We ran r2SCAN+rVV10 on W2O2I3Br5 (space group No. 1) and found that its formation enthalpy is -1.09 eV atom⁻¹.